Calculated properties

## RbMgP (P4/nmm), in the KMgP lattice
M05 results
computed Eg^dir: 3.495 eV

## HfNbC₂ (R3̄m), under biaxial strain of +1% in the (112̄0) plane
DFT (PBEsol) results
Fermi-surface average of vF: 6.295 10⁵ m/s
direction-averaged Drude plasma frequency: 5.712 eV
(ρλ)_avg over directions: 10.38 10⁻¹⁶ Ω m²
energy difference ΔE with respect to the unstrained lattice: 4.333 meV/atom
avg. in-plane stress (+ = tension): 5.947 GPa

## ZnIn₂S₂Se₂ (P1), at 4 gigapascals
hybrid DFT (HSE06) results
lowest ω_opt(Γ) (< 0 if imaginary): 74.13 cm⁻¹

## YAgSn₂S₄ (P2/m), -2% [001] uniaxial strain
PET-OMat-S (machine-learned potential) results
energy difference ΔE with respect to the unstrained lattice: 1.729 meV/atom
uniaxial normal stress (compression negative): -1.135 GPa